| Formula | Symmetry | Functional | Result | observed |
|---|---|---|---|---|
| Ag2CaSnS4 | I-42m | PBEsol | elastic stiffness coefficient c33 48.90 GPa; elastic stiffness coefficient c44 13.69 GPa; ν (Hill average) 0.426 | - |
| NaNbS2 | P6_3/mmc, #194 | PBEsol | elastic stiffness coefficient c33 143.8 GPa; elastic stiffness coefficient c44 43.90 GPa; ν (Hill average) 0.237; polycrystalline P-wave velocity 5.992 km s⁻¹; speed of sound (shear waves, polycrystal) 3.518 km s⁻¹; Debye temperature Θ_D from the average sound velocity 447.4 K | - |
| Hf4Ta4Se3S | I4mm | rVV10 | elastic stiffness coefficient c33 62.02 GPa; elastic stiffness coefficient c44 33.29 GPa; ν (Hill average) 0.231 | - |
| GeO2 (germania) | I4_1/amd, #141 | PBEsol | elastic stiffness coefficient c33 257.4 GPa; elastic stiffness coefficient c44 88.02 GPa; ν (Hill average) 0.290; polycrystalline P-wave velocity 7.399 km s⁻¹; speed of sound (shear waves, polycrystal) 4.026 km s⁻¹; Debye temperature Θ_D from the average sound velocity 610.4 K | GeO2 (amorphous): Poisson's ratio 0.192, transverse speed of sound 2.21 km/s (290 K), Debye temperature 307 K (from elastic constants, sound velocities); GeO2 (rutile, P42/mnm): longitudinal speed of sound 8.56 km/s (293 K, Hill average of single-crystal elastic constants, ultrasonic pulse) |
| NaYIn2Cl6 | R3, #146 | PBEsol | elastic stiffness coefficient c33 16.42 GPa; elastic stiffness coefficient c44 7.76 GPa; ν (Hill average) 0.348; polycrystalline P-wave velocity 2.784 km s⁻¹; speed of sound (shear waves, polycrystal) 1.345 km s⁻¹; Debye temperature Θ_D from the average sound velocity 146.8 K | - |
| MoTi5N6 | P4/mmm, #123 | PBEsol | elastic stiffness coefficient c33 671.9 GPa; elastic stiffness coefficient c44 130.6 GPa; ν (Hill average) 0.263; polycrystalline P-wave velocity 9.393 km s⁻¹; speed of sound (shear waves, polycrystal) 5.327 km s⁻¹; Debye temperature Θ_D from the average sound velocity 836.0 K | - |
| Sr4ZnTl | P4/mmm | HSE12s | elastic stiffness coefficient c33 29.53 GPa; elastic stiffness coefficient c44 14.05 GPa; ν (Hill average) 0.180; polycrystalline P-wave velocity 2.964 km s⁻¹; speed of sound (shear waves, polycrystal) 1.851 km s⁻¹; Debye temperature Θ_D from the average sound velocity 176.7 K | - |
| Ta2W7 | P-3m1, #164 | PBEsol | elastic stiffness coefficient c33 454.5 GPa; elastic stiffness coefficient c44 151.4 GPa; ν (Hill average) 0.299; polycrystalline P-wave velocity 5.048 km s⁻¹; speed of sound (shear waves, polycrystal) 2.703 km s⁻¹; Debye temperature Θ_D from the average sound velocity 356.4 K | - |